According to GGA-PBEsol, Cs$_2$TlInCl$_6$ (P4/mmm) has a near-Fermi-level density of states (DOS, window half-width ≈ 0.2 eV) of 0.164 states/eV per atom. At the MS-PBEl level, FeCoPt$_2$Ni$_2$ (P-6m2) (at 2 GPa) shows a near-Fermi-level density of states (DOS, window half-width ≈ 0.2 eV) of 0.717 states/eV per atom, a spin polarisation in the vicinity of the Fermi level of -59.12 % and a largest on-site spin moment of 3.097 μB. At the r²SCAN level, HfVSeTe$_3$ (Pm) (lattice fixed to that of HfNbSeTe$_3$) shows a near-Fermi-level density of states (DOS, window half-width ≈ 0.2 eV) of 0.362 states/eV per atom, a spin polarisation in the vicinity of the Fermi level of 49.21 % and a largest on-site spin moment of 1.780 μB. At the WC level, Ti4FeRh (P4/mmm) (-1.5% uniaxial strain along [110], other dimensions held) shows a near-Fermi-level density of states (DOS, window half-width ≈ 0.2 eV) of 0.839 states/eV per atom. At the GGA-PBEsol level, UFeGa$_5$ (P4/mmm) shows a near-Fermi-level density of states (DOS, window half-width ≈ 0.2 eV) of 0.873 states/eV per atom, a spin polarisation in the vicinity of the Fermi level of 1.98 % and a largest on-site spin moment of 1.184 μB. According to vdW-DF-cx, Pb$_3$HgTe$_4$ (P4/mmm) (at 8 GPa) (remark: doubtful: the average over energy may be far from the value at the Fermi level itself, and can even change the other way) has a near-Fermi-level density of states (DOS, window half-width ≈ 0.2 eV) of 0.244 states/eV per atom. At the GGA-PBEsol level, Mn$_2$Co$_5$Pt (P4mm) (under biaxial strain of +3% in the (110) plane, other dimensions fixed) shows a near-Fermi-level density of states (DOS, window half-width ≈ 0.2 eV) of 0.928 states/eV per atom, a spin polarisation in the vicinity of the Fermi level of -41.96 %, a largest on-site spin moment of 3.433 μB, a total energy per atom referenced to zero strain of 26.70 meV/atom and an average in-plane stress (tensile positive) of 11.86 GPa. According to r²SCAN, Sc$_2$FeCo$_3$ (R-3m) has a near-Fermi-level density of states (DOS, window half-width ≈ 0.2 eV) of 0.683 states/eV per atom, a spin polarisation in the vicinity of the Fermi level of -50.75 % and a largest on-site spin moment of 2.620 μB. At the r²SCAN level, YPt$_2$Sn (P6$_3$/mmc) (uniaxially strained by +3% along [1-100], zero transverse strain) shows a near-Fermi-level density of states (DOS, window half-width ≈ 0.2 eV) of 0.430 states/eV per atom, a total energy per atom referenced to zero strain of 12.30 meV/atom and a tension-positive uniaxial stress of 6.220 GPa. According to HSE, W$_3$VCrN$_5$ (R3m) (at 1.5 GPa) (remark: not the ground state) has a near-Fermi-level density of states (DOS, window half-width ≈ 0.2 eV) of 0.260 states/eV per atom, a spin polarisation in the vicinity of the Fermi level of 9.07 % and a largest on-site spin moment of 2.580 μB. At the LDA level, UNiSb$_2$ (P4/nmm) (remark: not the ground state) shows a near-Fermi-level density of states (DOS, window half-width ≈ 0.2 eV) of 2.062 states/eV per atom, a spin polarisation in the vicinity of the Fermi level of 74.05 % and a largest on-site spin moment of 1.464 μB. According to HLE17, UMn2Ge2 (I4/mmm) (+2.4% biaxial strain in the (001) plane) (remark: doubtful) has a near-Fermi-level density of states (DOS, window half-width ≈ 0.2 eV) of 0.978 states/eV per atom, a spin polarisation in the vicinity of the Fermi level of -56.60 % and a largest on-site spin moment of 3.659 μB. At the r²SCAN level, VB$_2$ (R-3m) (lattice fixed to that of CrB$_2$) shows a near-Fermi-level density of states (DOS, window half-width ≈ 0.2 eV) of 0.153 states/eV per atom. According to HISS, CoNi$_4$Cu$_3$ (P2/m) (ε$_{biax}$ = -1% in the (001) plane) (remark: doubtful: the run may have ended in a false, metastable or unconverged electronic or spin state) has a near-Fermi-level density of states (DOS, window half-width ≈ 0.2 eV) of 0.237 states/eV per atom, a spin polarisation in the vicinity of the Fermi level of -14.88 %, a largest on-site spin moment of 2.273 μB and a total energy per atom referenced to zero strain of 2.072 meV/atom. At the rSCAN level, CsTaCl$_3$ (P6$_3$/mmc) (remark: doubtful: the k-mesh, or the interpolation on it, may be too coarse) shows a near-Fermi-level density of states (DOS, window half-width ≈ 0.2 eV) of 0.044 states/eV per atom. At the HSE level, In7Te (Fm-3m) (-1.6% uniaxial strain along [111]) (remark: doubtful) shows a near-Fermi-level density of states (DOS, window half-width ≈ 0.2 eV) of 0.394 states/eV per atom.